DFT results

[r2SCAN meta-GGA] CoNiAgAl3 (P4mm, #99): calculated density = 6.471 g cm⁻³, mean nearest-neighbour distance = 2.514 Å